DFT results

GaSb (F-43m), in compression along [111], other stresses relaxed | HSE06 on r²SCAN geometries (remark: past the first instability in r2SCAN; on a coarse k-mesh that may miss the band edges) | bandgap at the r2SCAN peak stress: 0.00 eV
SiC (P6_3mc), decohesion at a (0001) layer of interstitial hydrogen atoms, 4H polytype, H coverage 6.1 nm⁻² (1 per 2 primitive cells of the plane), neutral cell, cleaved between atomic planes 1.89 Å apart, Si-terminated on one side and C-terminated on the other | DFT (r2SCAN) (remark: may depend on the slab's thickness; on a k-mesh that may miss the band edges) | calculated bandgap after rigid cleavage with the two halves far apart: 0.00 eV
AlN (P6_3mc), (10-10) cleavage with Mn replacing Al atoms at the fracture plane, wurtzite phase, Mn areal density 1.62 nm⁻², i.e. 1 per 4 in-plane primitive cells, no net charge, cleavage between atomic layers separated by 1.79 Å, mixed Al/N termination on each side | DFT (r2SCAN) (remark: on a k-mesh that may miss the band edges) | calculated Eg with the two halves rigidly pulled apart by 0.25 Å: 0.69 eV | calculated Eg with the two halves rigidly pulled apart by 0.45 Å: 0.74 eV | calculated Eg with the two halves rigidly pulled apart by 0.65 Å: 0.78 eV | calculated Eg with the two halves rigidly pulled apart by 0.9 Å: 0.81 eV | calculated Eg with the two halves rigidly pulled apart by 1.4 Å: 0.84 eV | calculated Eg with the two halves rigidly pulled apart by 2.2 Å: 0.82 eV
GeTe (R3m), polar rhombohedral structure, [2-1-10] uniaxial tension, remaining stresses fully relaxed | DFT (r2SCAN) (remark: past the first instability in r2SCAN; on a coarse k-mesh that may miss the band edges) | bandgap at the r2SCAN peak stress: 0.00 eV